Simulation summary

r2SCAN gives a neutral vacancy on the calcium sublattice in Sn2Ca8Te9 [R-3m, no. 166] a change of the net moment by a vacancy of 0.00 μB. r2SCAN gives a neutral vacancy on the oxygen sublattice in CuAg2AsO4 [P1, no. 1] a change of the net moment by a vacancy of 0.00 μB. r2SCAN predicts that a neutral vacancy on the manganese sublattice in CuAu-I-type PtMn has a change of the net moment by a vacancy of 4.92 μB. r²SCAN+rVV10 predicts that a neutral O vacancy in KBaPdTaO6 [Pnnm] has a change of the net moment by a vacancy of 0.00 μB. r²SCAN+U gives a neutral vacancy on the oxygen sublattice in Ta2Ni2Mg2O9 [P3c1, no. 158] a change of the net moment by a vacancy of 0.00 μB. r2SCAN predicts that a neutral N vacancy in Mn3TiN4 [I4/mmm] has a change of the net moment by a vacancy of 0.22 μB. r2SCAN predicts that a neutral N vacancy in CdGa32Al3N36 [P3m1] has a change of the net moment by a vacancy of -0.84 μB. r²SCAN+rVV10 predicts that a neutral vacancy on the tellurium sublattice in Sr14K2Ge3Te9 [R3, no. 146] has a change of the net moment by a vacancy of 0.00 μB.